Calculated properties

- 4H-SiC, F-Ti pair (F_C–Ti_Si), 4H polytype, charge 0, spin 1/2, on the hexagonal site of Si and the quasi-cubic site of C, about Cs symmetry, nucleus: Si with 4 C at 1.86 to 1.91 Å, 3.09 Å from the atom with the most spin, mean of 2 alike: r2SCAN on HSE06 geometries (remark: the isotropic part lacks core polarization) A_iso(²⁹Si) -9.94 MHz, axial component b of the ²⁹Si hyperfine tensor (A∥ = a + 2b) 0.36 MHz
- diamond cubic Si in Fd-3m, Ga on Si's site next to S on Si's site, charge 0, spin 1/2, about C3v symmetry, nucleus: Si with 3 Si at 2.35 Å and 1 S at 2.39 Å, with the most spin, mean of 3 alike: HSE06 (remark: probably depends on the cell's size; the isotropic part lacks core polarization) A_iso(²⁹Si) -31.8 MHz, axial component b of the ²⁹Si hyperfine tensor (A∥ = a + 2b) -11.1 MHz